Simulation summary

We ran RPBE//rev-vdW-DF2 on the reaction Ru(EtCp)2* → Ru(cyclo[C(CHCH3)CHCHCHCH])(EtCp)* + H* on Ru(10-11) and found that its energy of the activated complex relative to the reactant in the gas phase is 1.23 eV. We ran RPBE//rev-vdW-DF2 on N2H4(ads) → 2 NH2(ads) on Mo(110) with 7.1 preadsorbed F atoms per nm² (cell cross-section 1.12 nm^2) (remark: the layer rearranges into a higher form than its reference, and a lower one may exist; any barrier to entering the layer is left out) and found that its energy of the activated complex relative to the reactant in the gas phase is -0.35 eV.